First-principles data

r2SCAN+rVV10 predicts that a free-standing (011) film of 6 cation layers cut from polar orthorhombic (Pca21) ZrO2 (polar axis c, with 3 H2O taken up on each face and 1 × (H⁺ taken off on the positive face and H⁺ added on the negative face) per 38 Å² cell) (remark: not checked against measurements) has a mean bond distance of H₂O with 1 neighboring cation at the surface with positive polarization charge of 2.20 Å and a ⟨q_Bader⟩ for H₂O coordinated by 1 cation on the positive polar face of 0.00 e.
ωB97M-V//ωB97X-D3(BJ) predicts that the gas-phase dissociation AlCl(OEt)⁺ → AlCl⁺ + OEt (remark: not checked against measurements; a structure keeps a stray imaginary mode) has an energy of dissociation at 0 K of 4.79 eV.
optB88-vdW//rev-vdW-DF2 predicts that Ti(C6H6)2 adsorbed on N/Ti-terminated TiN(100) (remark: the same calculation in rev-vdW-DF2 missed its lab check) has a surface binding energy of the adsorbate, Eb (negative if bound) of -1.09 eV and an E_form (ref. Ti(s), CH₄(g), H₂(g)) of 11.43 eV.
DFT-r2SCAN predicts that Zn at the (101̄2)[12̄10] symmetric tilt grain boundary in hcp Ru (taking the place of ruthenium atoms, 2.92 solute atoms per square nanometre) has a shortest Zn–Ru interatomic distance of 2.53 Å, a Bader charge qB of the Zn impurity of 0.28 e and an additional expansion perpendicular to the boundary plane vs. the clean boundary of -0.06 Å.
HSE06-D3(BJ)//r2SCAN+rVV10 predicts that the etch step (*O)2Si(OH)2 + HF(g) → (*O)2SiF(OH) + H2O(g) (HF replacing OH, with a neighbouring group of the surface as the proton's relay) on SiO₂(0001) (α-quartz) with a surface hydroxyl density of 9.7 nm⁻² in the form of geminal silanols (A = 1.44 nm² per surface cell) (remark: r2SCAN+rVV10 missed its lab check on barriers; a lower path may exist) has an E(TS) − E(adsorbed state) of 1.38 eV, an apparent activation barrier relative to the separated reactants of 0.83 eV and an ETS − E_products(ads) of 1.21 eV.
DFT-PBEsol predicts that TiO₂:Ca,Ta (rutile, 1 Ca_Ti + 2 Ta_Ti in 16 f.u.) (lowest-energy configuration found, relaxed to zero stress, space group P1, parent rutile axes with a ≤ b) (remark: not checked against measurements; the rutile cell can't hold a distortion that may lower it; functionals disagree on how polar it is; undoped rutile TiO2 comes out much too soft; includes local shifts around the defects) has an average polar shift of Ti in the a direction of 0.034 Å, a mean Ti polar displacement ⟨ub⟩ of 0.031 Å and a mean Ti polar displacement ⟨uc⟩ of 0.042 Å.
PBEsol (partly with r2SCAN force constants) + T-matrix and Boltzmann transport predicts that yttrium at the gallium position (Y_Ga) in GaInO₄Zn (R3m) (chemically ordered cell with 1 × 10²⁰ neutral defects per cm³, at 300 K within the relaxation time approximation) (remark: the same calculation in r2SCAN missed its lab check; the real, disordered material conducts heat much less well) has a ν at 50% cumulative κL of 1.5 THz and a phonon MFP at 50% thermal conductivity accumulation of 230 nm.
DFT-r2SCAN gives interstitial hydrogen in amorphous indium gallium zinc oxide (In:Ga:Zn = 2:3:1) (-1 charge state, H–In and H–Ga bond lengths 1.82 and 1.85 Å, shortest H···O distance 2.43 Å) (remark: a learned potential made the glass; this method's wavenumbers just missed their lab check) a highest harmonic vibrational frequency of H of 1567 cm^-1 and a QTAIM charge of H of -0.47 e.
RPBE on rescaled rev-vdW-DF2 geometries gives Ru replacing one Ni atom in the topmost atomic layer of the Ni-terminated (100) surface of δ-Ni₂Si (shortest axis b, longest axis c) (remark: the same calculation in rev-vdW-DF2 missed its lab check on pure metals; the clean slab may be magnetic) a substitution energy of Ru for Ni relative to solid Ru and ferromagnetic bulk Ni of 0.69 eV.
rev-vdW-DF2//PBE0-D3(BJ) gives the gas-phase reaction SiH3Br → SiHBr + H2 (remark: not checked against measurements) a reaction enthalpy ΔrH at T = 298 K of 173.4 kJ/mol.
RPBE//r2SCAN+rVV10 gives the reaction SiMe3(NMe2) → SiMe3* + NMe2* (dissociative adsorption) on bare wurtzite ZnO(10-10) (1.34 nm² cell) (remark: r2SCAN+rVV10 missed its lab check on barriers; a structure isn't fully relaxed; charge probably enters the slab's conduction band, so it's sensitive to the k-mesh and method) an activation energy of the reverse reaction of 0.53 eV.
ωB97M-V/SMD//B3LYP-D4 gives the Si-Si oxidation step for Si in NH₃/H₂O₂/H2O solution (cluster model: Si(SiH₃)₂(OH)-SiH₃) (multi-step oxidation pathway, 3 extra explicit waters, 1 mol L⁻¹ pre-associated etchant) (remark: this method missed its lab check) a gas-phase electronic contribution to ΔG‡ at 25 °C of 28.5 kJ/mol, a continuum solvation correction ΔΔG_solv to the free-energy barrier at 25 °C of -48.1 kJ/mol, a ΔZPE‡ at 25 °C of 13.1 kJ/mol, a thermal enthalpy term ΔH‡_therm of the Gibbs energy of activation at 25 °C of -2.3 kJ/mol and a -TΔS term in the Gibbs free energy barrier at 25 °C of 61.0 kJ/mol.